Calculated properties

formula	symmetry	theory	E_f [eV per atom]
ReMo2SSe5	Cm, No. 8	rVV10	-0.47